DFT results

Task: estimate the r²SCAN result for La3Ga5O12 (space group Ia-3d).
Answer: Pugh's ductility index (B/G) 2.11, longitudinal sound velocity 6.47 km s⁻¹, transverse acoustic velocity 3.49 km s⁻¹, mean sound speed 3.89 km s⁻¹, Debye temperature (ΘD) 497 K and lower limit of lattice thermal conductivity 1.4 W m-1 K-1

Q: What does HSE give for monoclinic C4H2CdN2O2 (space group C2/c, No. 15)?
A: The theoretical bandgap is 3.1 eV.

Q: What does r²SCAN give for hexagonal TiRuP (space group P-62m, No. 189)?
A: The imaginary part of the interband dielectric function at 3 eV is 19 and the imaginary part of the interband dielectric function at 5 eV is 8.8.

Q: What does r²SCAN give for orthorhombic Pd4GaAs (space group Pnma, No. 62)?
A: The Pd 4d partial density of states at the Fermi level per eV per Pd atom is 0.14, the Ga 4s partial density of states at the Fermi level per eV per Ga atom is 0.052, the Ga 4p partial density of states at the Fermi level per eV per Ga atom is 0.21, the As 4s partial density of states at the Fermi level per eV per As atom is 0.054 and the As 4p partial density of states at the Fermi level per eV per As atom is 0.29.

Task: estimate the r²SCAN result for monoclinic Li4AlSbO6 (space group C2, No. 5).
Answer: elastic constant C44 49.5 GPa, elastic constant C55 54.8 GPa, elastic constant C66 107 GPa, elastic constant C15 28.5 GPa, elastic constant C25 -26.1 GPa and elastic constant C35 1.3 GPa

Task: estimate the r²SCAN result for La6Au5In (space group Immm).
Answer: real permittivity ε′ at 633 nm -6.5 and imaginary part of the dielectric function at 633 nm 17

Q: What does r2SCAN+rVV10 shifted to the HSE06 gap give for tetragonal Cs2ThBrCl5 (space group I4mm, No. 107)?
A: The static refractive index n(0) is 1.73, the electronic dielectric constant is 2.99, the index of refraction n for 589 nm light is 1.75, the static electronic birefringence is 0.011, the double refraction for 589 nm light is 0.013 and the Vd is 40.

Q: What does r²SCAN give for tetragonal FePt6Sn (space group P4/mmm, No. 123)?
A: The 5p orbital population per Sn atom (occupied states) is 2.5 and the centre of gravity of the occupied Sn 5p states with respect to the Fermi energy is -5.28 eV.